formula; symmetry; case; theory; remark; result
MoRh2; Pnma; (100) surface, 9.4 Å film; HSE06 hybrid DFT; doubtful: it includes the strain energy of another functional's geometry; γ_surf 2.88 J/m^2
Ni₅Cu(112̄0) surface; P6̄m2, No. 187; slab thickness = 3.7 Å; PET-OMat-S (machine-learned potential); -; γ_surf 2.26 J/m^2
SrS₂(010) surface; C2/c, No. 15; slab thickness = 9.0 Å; HSE06 hybrid DFT; -; ionisation energy 5.07 eV
BaAgZn₂; R3̄m, No. 166; neutral interstitial N atom, 32-atom supercell, referenced to the pure elements; BEEF-vdW; doubtful: it includes the strain energy of another functional's geometry; formation enthalpy -0.26 eV